Simulation summary

Calculations on a Ti-on-Ir substitution (site 1 of 2) in TaIr intermetallic (space group #51) (substituted fraction x = 1/12) with HSE06 yield an energy of substitution of 1.58 eV.

Calculations on a (010) slab of sodium oxide (NaO) (space group #71) (14.5 Å thick layer) with r²SCAN+rVV10 yield a calculated minimum vertical band gap of 1.945 eV.

Calculations on Mg$_2$Ac$_4$Ni$_2$O$_{11}$N (space group #6) (near pair) with CAM-B3LYP (remark: doubtful: it includes the strain energy of another functional's geometry) yield a pairwise interaction energy ΔE$_{int}$ (positive = repulsive) of -5.280 eV.

With vdW-DF2, we obtain for neutral H at an interstitial site in Mo$_3$Zn intermetallic (space group #223) (periodic cell with 32 atoms) a density of states within about 0.4 eV of the Fermi energy of 0.679 states/eV per atom.

With r²SCAN, we obtain for neutral Ga on the Sc site (site 1 of 2) in scandium gallium aluminum nitride (Sc$_2$Ga$_2$AlN$_5$) (space group #160) (periodic cell with 40 atoms) an average outward movement of the atoms coordinating the defect site of -0.040 Å and a maximum host-atom displacement Δr$_{max}$ of 0.049 Å.

Calculations on thorium ruthenium phosphide (ThRu$_4$P$_{12}$) (space group #204) with HSE06 yield a calculated largest eigenvalue gap in the neighborhood of the Fermi level of 0.380 eV and a calculated ε(lowest unoccupied) − ε(highest occupied) of 0.380 eV.

Calculations on a (11-20) slab of Ga$_4$AlAs$_4$Sb (space group #160) (6.1 Å thick layer) with HSE06 yield a surface energy γ of 0.67 J/m².

With HSE06, we obtain for a thin film exposing the (110) face of cesium thallium manganese chloride (Cs$_2$TlMnCl$_6$) (film thickness ~8 Å, plane indexed on the ordered lattice, I replacing the outermost Cl atoms) a net spin moment of 0.40 Bohr magnetons per atom.

Calculations on a free-standing 2D crystal of VTeSe$_4$ (space group #2) (1L) with r²SCAN+D3(BJ) yield a cleavage energy E$_{cl}$ of 0.41 J/m².

With GGA-PBEsol, we obtain for Au$_4$Ag intermetallic (space group #139) a density of states within about 0.4 eV of the Fermi energy of 0.251 states/eV per atom.

Calculations on barium strontium copper germanide (BaSrCuGe) (space group #160) with r²SCAN yield a density of states within about 0.2 eV of the Fermi energy of 0.671 states/eV per atom and an average electron speed at the Fermi level of 3.128 10⁵ m/s.

With HSE06, we obtain for Al$_4$SnSiSe$_2$ (space group #82) a bulk modulus K of 58 GPa.

With r²SCAN, we obtain for neutral O at an interstitial site in tantalum bismuth sulfide (Ta$_3$Bi$_2$S$_6$) (space group #193) (periodic cell with 44 atoms) a density of states within about 0.4 eV of the Fermi energy of 0.354 states/eV per atom.

With GGA-PBEsol, we obtain for the (11-20) surface of YZr3C2S2 (space group P3m1) (8.6 Å film) a density of states within about 0.2 eV of the Fermi energy of 0.440 states/eV per atom.

With GGA-PBEsol, we obtain for a neutral Mo vacancy in Mo3S3Br (space group R-3) (28-atom cell, from the pure elements) an energy of formation of 2.49 eV.

With PET-MAD-S 1.6 (machine-learned potential), we obtain for vanadium hafnium niobium carbide (VHf$_3$NbC$_5$) (space group #44) a mean atomic volume of 11.5 Å³ per atom.